DFT-LDA gives HfAg3C in Pm-3m a softest optical mode frequency at q = 0 (negative if unstable) of -33.67 cm⁻¹. DFT-LDA gives LuLi2Cl5 in #87 (uniaxial strain ε = -2.25% along [110]) a lattice constant c of 5.240 Å, a crystal density of 3.608 g cm⁻³, an average nearest-neighbor distance of 2.345 Å, a d_min(Cl–first shell) of 2.268 Å, a maximum distance from Cl to its first-shell neighbors of 2.620 Å and an average Poisson strain of 0.643 %. rev-vdW-DF2 gives GeBi2Sb2I2 in #166 (under biaxial strain of -2.4% in the (0001) plane, other dimensions fixed) a theoretical electronic band gap of 0.23 eV. DFT (PBE) predicts that a sheet of stannic sulfide (SnS2) (uniaxial ε = -0.8% along the shortest lattice translation) has an E_vac − E_CBM of 5.27 eV. SevenNet-0 (machine-learned potential) gives Cu2FeSn in Amm2 an E_form of 0.05 eV per atom. DFT (PBE) predicts that AlCu6Ir in #166 has an electronic DOS in a window of about ±0.2 eV centered on the Fermi energy of 0.511 states/eV per atom. HSE06@PBE predicts that CdZn2Mg3S3Se3 in #157 (uniaxial strain ε = -1.2% along [0001]) has a theoretical electronic band gap of 2.87 eV. GFN1-xTB (tight binding) predicts that 3R-NbS2 in R3m (remark: doubtful: it relaxed to a cell whose proportions differ from the given one's by over 8%) has an electronic DOS in a window of about ±0.2 eV centered on the Fermi energy of 1.401 states/eV per atom and a mean magnitude of the group velocity on the Fermi surface of 1.159 10⁵ m/s. DFT (PBEsol) gives CuNi in #65 (remark: doubtful) an electronic DOS in a window of about ±0.2 eV centered on the Fermi energy of 0.855 states/eV per atom. DFT (PBEsol) predicts that LaHfNO2 in Pmma has a hole conductivity effective mass (directional harmonic mean) of 0.580 m_0. GFN1-xTB (tight binding) predicts that ordered Ge0.875Si0.125 in #38 has a softest optical mode frequency at q = 0 (negative if unstable) of 48.78 cm⁻¹. DFT (PBEsol) gives WMn3P2As2 in #6 (under biaxial strain of +3.6% in the (001) plane) a lattice parameter along the a axis of 5.712 Å, a b-axis lattice constant of 3.353 Å, a lattice constant c of 5.830 Å, a crystal density of 8.336 g cm⁻³, an average nearest-neighbor distance of 2.357 Å and a d_min(As–first shell) of 2.345 Å.